DFT results

r2SCAN+rVV10 run on K2CdSnO4 in #5 finished: volume per atom = 17.1 Å3/atom